Crystal, Space group, System, Theory, Remark, Result
Pt-Cu-Ga compound Pt2CuGa, "I4/mmm, No. 139", "(100) surface plane, slab thickness = 6.0 Å", PBEsol, -, density of electronic states g(E) within roughly 0.2 eV on either side of the Fermi level 0.409 states/eV per atom
Sc2C (scandium carbide), "P-3m1, No. 164", "Mg substituting for Sc, 1 out of 18", r2SCAN, -, substitutional energy 0.98 eV
Hg3SeTe2, "Imm2, No. 44", "Au substituting for Hg (next to 2 Se and 2 Te), 1 out of 15", r2SCAN, -, length of lattice vector a 4.534 angstrom; lattice parameter b 13.59 angstrom; c 6.426 angstrom; average nearest-neighbor distance at the 4-coordinate dopant site 2.661 angstrom; ΔV/V (per-atom volumes) -1.298 %
beta-Cr2N, P-31m, -, PBEsol+DMFT, -, max. long-lived d moment (PM state) 0.432 μ_B; largest instantaneous d-electron local moment 2.039 μ_B
Ta-Cr-Ru compound Ta6CrRu, "I4/mmm, No. 139", "Fe substituting for Ru, 1 out of 4", HSE06, -, density of electronic states g(E) within roughly 0.4 eV on either side of the Fermi level 0.545 states/eV per atom
CsRbPtC2, P3m1, "(11-20) surface, 11.0 Å film", HSE06, -, average nearest-neighbor distance ⟨dNN⟩ 2.118 angstrom; height difference between the highest and lowest nuclei in the film 8.871 angstrom; shortest interatomic distance 1.259 angstrom
AuI, C2/m, "sheet, 4 layers", rVV10, doubtful, hole conductivity effective mass (directional harmonic mean) 0.255 m0
TiMnSb (titanium manganese antimonide), "Pnma, No. 62", -, PET-OMat-S (machine-learned potential), -, G_Hill 33.02 GPa; Hill Young's modulus EH 87.92 GPa; ν (Hill average) 0.331; polycrystalline P-wave velocity 4.290 km s⁻¹; polycrystalline transverse sound velocity 2.156 km s⁻¹; θD^el 277.3 K
LuTeH, "P-6m2, No. 187", -, SCAN+rVV10, -, electron effective mass m* 0.29 m0
Li-Sc-Pd-Sn compound LiScPdSn, "F-43m, No. 216", "neutral antisite Sc on the Li sublattice, supercell size: 32 atoms", PBEsol, "doubtful: the moment doesn't fit the electron count, so bands are partly filled on this k-mesh", total spin moment ms of the cell 1.334 μ_B; maximum atom-resolved spin moment 0.496 μ_B
HfSnSe2Te2, "P-3m1, No. 164", "neutral antisite Te on the Sn sublattice, 24-atom host supercell, chemical potentials taken from the elemental phases", rev-vdW-DF2, doubtful: it includes the strain energy of another functional's geometry, formation enthalpy 1.04 eV
Pt3Se4Te2, "Cm, No. 8", -, LDA, doubtful: it includes the strain energy of another functional's geometry, formation energy -0.40 eV per atom
Pb2CdSeTe2, "P-3m1, No. 164", "neutral antisite Cd on the Pb sublattice, 24-atom host supercell, chemical potentials taken from the elemental phases", PBEsol, -, formation enthalpy 0.32 eV
BaSrPtO3 (barium strontium platinum oxide), "C2/m, No. 12", "P substituting for O (site 2 of 3), 1 out of 18", r2SCAN+D3(BJ)-ATM, -, total spin moment ms of the cell 1 μ_B; maximum atom-resolved spin moment 0.320 μ_B
Y2LuScO6 (yttrium lutetium scandium oxide), "P-6m2, No. 187", "(11-20) surface plane, slab thickness = 3.6 Å", HSE06, -, electron affinity 1.71 eV
Nb2Co2GaAs (niobium cobalt gallium arsenide), "I-42d, No. 122", -, GAM, doubtful: it includes the strain energy of another functional's geometry, formation energy -0.03 eV per atom
V2Se3, -, sheet, HISS, "doubtful: the k-points may have missed a band edge, or a crossing of bands", valence band maximum below the vacuum level 5.36 eV
HgCrF6 (mercury chromium fluoride), "R-3, No. 148", "Cd substituting for Hg, 1 out of 4", PBEsol, -, density of electronic states g(E) within roughly 0.4 eV on either side of the Fermi level 0.491 states/eV per atom; spin polarization near the Fermi level 100 %; total spin moment ms of the cell 8 μ_B; maximum atom-resolved spin moment 1.697 μ_B
Cs2AgNbS4, Fddd, "(010) surface, 7.0 Å film", HSE06, -, theoretical direct band gap 3.247 eV
Zr-Nb-Ga compound ZrNbGa, "I4/mmm, No. 139", "(100) surface plane, slab thickness = 9.6 Å", r2SCAN, -, average nearest-neighbor distance ⟨dNN⟩ 2.738 angstrom; height difference between the highest and lowest nuclei in the film 7.715 angstrom; shortest interatomic distance 2.684 angstrom
HfZrNb2Sn2, I4mm, -, PBEsol+DMFT, -, max. long-lived d moment (PM state) 0.095 μ_B; largest instantaneous d-electron local moment 1.725 μ_B
Mg6Ir, Cmcm, "neutral Ir vacancy, 42-atom cell, Ir-rich", PBEsol, -, formation enthalpy 1.74 eV
HfSn2Pt2S10 (hafnium tin platinum sulfide), "P3m1, No. 156", "Al substituting for Sn (site 1 of 2), 1 out of 6", r2SCAN+rVV10, -, substitutional energy -0.87 eV
K3CrH6 (potassium chromium hydride), "Fm-3m, No. 225", "(110) surface plane, slab thickness = 5.9 Å", MACE-MPA-0 (machine-learned potential), -, specific surface energy 0.35 J/m^2
α-MnMoO4, -, "Ga substituting for Mn (site 2 of 2), 1 out of 4", r2SCAN+rVV10, not the ground state, substitutional energy 1.75 eV
Ta-Nb-Mo-Rh compound TaNbMoRh, "F-43m, No. 216", "Au substituting for Rh, 1 out of 8", LDA, -, density of electronic states g(E) within roughly 0.4 eV on either side of the Fermi level 0.915 states/eV per atom
N2S3Cl2, "P21, No. 4", -, r2SCAN+D3(BJ), -, hole conductivity effective mass (directional harmonic mean) 1.988 m0
Pb4SnSe2Te3, Imm2, "(010) surface, 6.3 Å film", LDA, -, electron affinity 3.71 eV
SrCu3, C2/m, -, HSE06, -, density of electronic states g(E) within roughly 0.4 eV on either side of the Fermi level 0.356 states/eV per atom
K2CuNbSe4 (potassium copper niobium selenide), "Fddd, No. 70", "(010) surface plane, slab thickness = 16.7 Å", r2SCAN+rVV10, -, specific surface energy 0.34 J/m^2
Hf4CuGaC2 (hafnium copper gallium carbide), "P-6m2, No. 187", "Zn substituting for Cu, 1 out of 4", PET-OMat-S (machine-learned potential), -, substitutional energy -0.36 eV
V-Pd compound VPd12, "Im-3, No. 204", -, LDA, -, density of electronic states g(E) within roughly 0.4 eV on either side of the Fermi level 1.272 states/eV per atom